Computed values

Q: What does Boltzmann equation in r2SCAN+U give for triclinic Ni6O7 in P-1, no. 2?
A: The share of the lattice thermal conductivity that is tunnelling between modes in r2SCAN+U at 300 K is 6.54 % and the mean width of the phonons, as a share of their frequency, in r2SCAN+U at 300 K is 1.6 %.

Q: What does r2SCAN meta-GGA give for the (102) surface of Cu2BeSiS4 in I-42m?
A: The ionization potential is 5.46 eV.